Simulation summary

TiV2Mn3 (space group P4/mmm) by DFT (PBEsol) (remark: without LO-TO splitting) => highest zone-center phonon 363 cm-1
SnGe8Pb3 (space group Pmm2), at 1.5 GPa by r2SCAN meta-GGA (remark: without LO-TO splitting) => highest zone-center phonon 261 cm-1
ottemannite tin sesquisulfide (space group Pnma, No. 62), (001)-plane biaxial strain: -0.5% by r²SCAN+rVV10 (remark: without LO-TO splitting) => highest zone-center phonon 324 cm-1
TaW5 (space group Cmmm), at 6 GPa by DFT (PBEsol) (remark: without LO-TO splitting) => highest zone-center phonon 228 cm-1
tetragonal ordered Ta0.5Nb0.5Co2Al3 (space group I4/mmm, No. 139) by r2SCAN meta-GGA (remark: without LO-TO splitting) => highest zone-center phonon 408 cm-1
InGaSe2 (space group P3m1), at 0.5 GPa by HSE06+D3 (remark: without LO-TO splitting) => highest zone-center phonon 275 cm-1
trigonal LuAl2Si2 (space group P-3m1, No. 164), (0001)-plane biaxial strain: -0.8% by PET-OMat-S (machine-learned potential) (remark: without LO-TO splitting) => highest zone-center phonon 379 cm-1
rhombohedral ordered Ga0.25Al0.75Sb0.25As0.75 (space group R3m, No. 160), uniaxial strain ε = -2.4% along [1-100] by r2SCAN meta-GGA (remark: without LO-TO splitting) => highest zone-center phonon 373 cm-1
HfTiPd2W2 (space group Imm2), +2.25% uniaxial strain along [010] by r2SCAN meta-GGA (remark: without LO-TO splitting) => highest zone-center phonon 278 cm-1
monoclinic KO2Cl (space group C2/c, No. 15) by r2SCAN meta-GGA (remark: without LO-TO splitting) => highest zone-center phonon 854 cm-1
Be2Zn3CdSe2Te4 (space group C2), +2% uniaxial strain along [100], other dimensions held by HSE06 hybrid DFT (remark: without LO-TO splitting) => highest zone-center phonon 456 cm-1
tetragonal CoNi8 (space group I4/mmm, No. 139) by EAM (force field) (remark: without LO-TO splitting) => highest zone-center phonon 275 cm-1
cubic MnPdNi4 (space group F-43m, No. 216) by MACE-MPA-0 (machine-learned potential) (remark: without LO-TO splitting) => highest zone-center phonon 354 cm-1
rhombohedral Na3WO3F3 (space group R3, No. 146) by r²SCAN+D3(BJ)-ATM (remark: without LO-TO splitting) => highest zone-center phonon 938 cm-1
MgTiPd2 (space group Fm-3m) by SevenNet-0 (machine-learned potential) (remark: without LO-TO splitting) => highest zone-center phonon 240 cm-1
rhombohedral ordered Ga0.5Al0.5BN2 (space group R3m, No. 160), (0001)-plane biaxial strain: +0.5% by DFT (PBEsol) (remark: without LO-TO splitting) => highest zone-center phonon 1144 cm-1
2H-AuAlO2 (space group P63/mmc, No. 194) by r2SCAN meta-GGA (remark: without LO-TO splitting) => highest zone-center phonon 797 cm-1
orthorhombic VRuO4 (space group Cmmm, No. 65) by HSE06 hybrid DFT (remark: doubtful: the cells may be in different spin or electronic states, so their differences needn't come from the stated change; without LO-TO splitting) => highest zone-center phonon 739 cm-1
tetragonal SrCdBiF (space group P4/nmm, No. 129), uniaxial strain ε = +2% along [110] by DFT (PBEsol) (remark: without LO-TO splitting) => highest zone-center phonon 219 cm-1
rhombohedral ordered In0.75Al0.25P0.75Sb0.25 (space group R3m, No. 160) by DFT (PBEsol) (remark: without LO-TO splitting) => highest zone-center phonon 344 cm-1
Nb2MoPd (space group P4/mmm) by PET-MAD-S 1.6 (machine-learned potential) (remark: without LO-TO splitting) => highest zone-center phonon 229 cm-1
tetragonal Pd2AgZn (space group P4/mmm, No. 123) by DFT-LDA (remark: without LO-TO splitting) => highest zone-center phonon 237 cm-1
orthorhombic TiAg4Al (space group Cmmm, No. 65) by DFT (PBEsol) (remark: without LO-TO splitting) => highest zone-center phonon 248 cm-1
tetragonal Ti3Ru2Zn (space group P4/mmm, No. 123) by DFT (PBEsol) (remark: without LO-TO splitting) => highest zone-center phonon 336 cm-1
Nb2H (space group C2/m) by DFT (PBEsol) (remark: without LO-TO splitting) => highest zone-center phonon 1806 cm-1
tetragonal Cr3S2 (space group I4/mmm, No. 139) by HSE06+D3(BJ) (remark: without LO-TO splitting) => highest zone-center phonon 454 cm-1
trigonal CaScAu2Ga2 (space group P-3m1, No. 164), in the SrScAu2Ga2 lattice by HSE06 hybrid DFT (remark: without LO-TO splitting) => highest zone-center phonon 216 cm-1
Mg2CdZnO4 (space group I-42m), +1.6% biaxial strain in the (001) plane by r²SCAN+D3(BJ) (remark: without LO-TO splitting) => highest zone-center phonon 534 cm-1
CdIn2SnO6 (space group R3) by DFT (PBEsol) (remark: without LO-TO splitting) => highest zone-center phonon 597 cm-1
ZrAgZnIn (space group P4mm) by r2SCAN meta-GGA (remark: without LO-TO splitting) => highest zone-center phonon 186 cm-1
monoclinic ZrSnPtTe6 (space group Cm, No. 8) by r²SCAN+D3(BJ) (remark: without LO-TO splitting) => highest zone-center phonon 226 cm-1
tetragonal SrZn2Al2 (space group P4/mmm, No. 123) by HSE06 hybrid DFT (remark: without LO-TO splitting) => highest zone-center phonon 273 cm-1